At the r2SCAN+rVV10 level, tetragonal AgH₃Rb (space group #139) shows a magnetic moment per atom of 0.00 Bohr magnetons per atom.